[r2SCAN+rVV10] amorphous SiO2 with 2.1 OSiMe3 and 2.1 OH per nm², etch step (*O)3Si(OH) + HF(g) + H2O(g) → (*O)3SiF + H2O(g) + H2O(g) (HF replacing OH, with H2O as the proton's relay), at the Si that starts bonded to O at 1.60, O at 1.61, O at 1.62 and O at 1.65 Å, whose 1.62 Å bond breaks, 1.45 nm² cell (remark: one patch of a glass that a learned potential made; one site of one small amorphous model): shift in the out-of-plane dipole per cell relative to the pre-step surface (positive toward vacuum, after reaction and loss of any volatile product) = 0.16 e Å